DFT results

Crystal & Symmetry & System & Theory & Remark & Result \\
\hline
4H-SiC & P6$_{3}$mc, no. 186 & interstitial Cu, at the lowest point of the migration energy curve & r2SCAN meta-GGA & a rival form or path lies close; not checked against measurements & relaxation volume ΔV$_{rel}$ of the +1 charge state, Fermi energy at the valence band edge 10.3 Å3; defect relaxation volume in charge state +1 at E$_{F}$ = E$_{CBM}$ 10.6 Å3 \\
CaF2-type CoSi$_{2}$ & - & pair made of a missing Co atom and a Mg substitutional on Co, at the lowest point of the migration energy curve & r2SCAN meta-GGA & not checked against measurements & V$_{rel}$ 9.3 Å3 \\
ferroelectric orthorhombic HfO$_{2}$ & - & oxygen divacancy, ground-state configuration in each charge state & r2SCAN meta-GGA & not checked against measurements & relaxation volume ΔV$_{rel}$ of the +1 charge state, Fermi energy at the valence band edge -2.8 Å3; defect relaxation volume in charge state +1 at E$_{F}$ = E$_{CBM}$ -1.0 Å3 \\
monoclinic InGaZnO$_{4}$ & P2/m, no. 10 & Re substitutional on Ga, cation-ordered cell, minimum-energy defect configuration for every charge state & DD-r2SCAN & not checked against measurements & relaxation volume ΔV$_{rel}$ of the +3 charge state, Fermi energy at the valence band edge 15.4 Å3; defect relaxation volume in charge state +3 at E$_{F}$ = E$_{CBM}$ 26.4 Å3 \\